Compound, Case, Theory, Remark, Bond distance of the new H-Si bond in the final state [Å]
a-Si3N4 with 4.3 NH2/nm² and 4.3 NH/nm², "reaction C4H11O3Si* + H2 → Si(nBu)(OH)3 + H* at a full inhibitor layer of butyltrihydroxysilane (bound by Si(nBu)(OH)3 + NH2* → SiC4H11O3* + NH3; 3.4 per nm²), 1.16 nm² periodic slab model", r2SCAN+rVV10, its edge-sharing tetrahedra may be unusually reactive; one patch of a glass that a learned potential made; the slab has a lower form, 1.47
"amorphous SiO2 after drying, with exposed, strained Si and a free OH coverage of 1.4 per nm²", "reaction C6H6N* + H2 → aniline + H* at a full inhibitor layer of aniline (bound by aniline → C6H6N* + H*; 1.4 per nm²), 1.45 nm² periodic slab model", r2SCAN+rVV10, one patch of a glass that a learned potential made; the slab has a lower form, 1.46